{"formula": "H_i in a-In-Ga-Zn-O (In:Ga:Zn = 2:1:1)", "case": "sample #2 (171 atoms), Fermi level at the CBM, relative to ½H2", "xc": "DFT-r2SCAN", "remark": "a learned potential made the glass; not checked against measurements", "E_form (q = +1, most stable site) [eV]": -1.29, "E_form at the most stable site (q = -1, hydride only for q = -1) [eV]": 0.84, "formation energy of a hydroxyl with two nearby trapped electrons at the most stable site in charge state -1 [eV]": 0.03}
{"formula": "gaseous Ti(nPr)(OMe)3", "xc": "PBE0-D3(BJ)", "molecular dipole moment [D]": 1.79, "energy of the highest-lying occupied molecular orbital [eV]": -6.71, "calculated HOMO-LUMO energy gap [eV]": 6.23, "zero-point energy (ZPE) [kJ/mol]": 570.6, "absolute entropy at 298 K (standard state) [J/(mol K)]": 557, "harmonic ν̃ of the most intense IR band [cm⁻¹]": 1205}
{"formula": "amorphous In-Ga-Zn oxide (In:Ga:Zn = 3:2:1)", "case": "O atom (bonded to 1 In, 1 Ga and 1 Zn; 3.90 Å from the defect) at an O vacancy holding one H (charge +1; as H on metal; the missing O was bonded to 2 In and 2 Ga; nearest metals Ga at 2.1 Å, In at 2.2 Å, In at 2.2 Å, Ga at 2.4 Å and In at 3.5 Å)", "xc": "DFT-r2SCAN", "remark": "not checked against measurements; a learned potential made the glass; without the cell's charged background, about 0.2 eV higher per unit of positive charge; with the core hole its sign may differ", "initial-state O 1s core-level shift (CLS) from the mean O binding energy in the defect-free film [eV]": -0.60, "O 1s binding energy shift without final-state effects, relative to the same atom in the absence of the defect [eV]": 0.05}
{"formula": "clean Si(001)-(2×1)", "case": "reaction AsH3(g) → AsH2* + H* (dissociative adsorption; AsH2 goes to the Si atom and H to the Ge atom) at neighbouring atoms of two dimers in one row (bare Si and bare Ge), A = 2.36 nm² per surface cell", "xc": "r2SCAN+rVV10", "ΔZPE‡ (transition state minus adsorbed state) [eV]": -0.10, "ZPE correction to the transition state energy, referenced to the separated reactants [eV]": -0.02, "ZPE correction to the adsorption energy of the unreacted adsorbed state [eV]": 0.08}